Computed values

* Sn2InPd8 (#12): DFT-PBEsol B_0 159 GPa
* MgBaPH (#129), same cell size and shape as BaMgAsH: DFT-PBEsol B_0 34 GPa
* SnBePSb (#9), same cell size and shape as BeSnPAs: DFT-r2SCAN B_0 101 GPa
* Mg2Co2Sn (P4/mbm): DFT-PBEsol B_0 96 GPa
* Ru2YGeP (#107): MACE-MPA-0 (machine-learned potential) B_0 142 GPa
* ZnHg2STe2 (#119): DFT-r2SCAN B_0 48 GPa
* In2Al3AsBi4 (#160), same cell size and shape as In2Al3AsSb4: DFT-r2SCAN B_0 61 GPa
* ordered Ga0.5Al0.5Sb0.25As0.75 (#156): DFT-PBEsol B_0 63 GPa
* ordered In0.5Al2.5As2Bi (#156), same cell size and shape as InAl5As4Sb2: DFT-PBEsol B_0 63 GPa
* GePtS3Se (#6): r²SCAN+rVV10 B_0 44 GPa
* Ir2FeIn (#225), same cell size and shape as MgFeIr2: PET-OMat-S (machine-learned potential) B_0 241 GPa
* SnPdMgLi (#111): PET-OMat-S (machine-learned potential) B_0 67 GPa
* Mg4Pd3Au (R-3m): DFT-PBEsol B_0 102 GPa
* Ga3LaMg4 (#123): PET-OMat-S (machine-learned potential) B_0 50 GPa
* PbB2HfO6 (R-3): DFT-r2SCAN B_0 118 GPa
* CuCo3Nb2 (#166): DFT-PBEsol B_0 242 GPa